Computed values

aqueous-phase [Fe(C₂H₈N₂)₂(H₂O)₂]2+, octahedral, quintet, ligand bound by 4 amine N; ligand, in any protonation state: ethylenediamine; B3LYP-D4/C-PCM with no outer waters; shortest Fe–amine N bond distance 2.189 angstrom; longest iron–amine N bond length 2.229 angstrom; r_min(Fe–O_water) 2.210 angstrom; maximum Fe–O distance to coordinated water 2.221 angstrom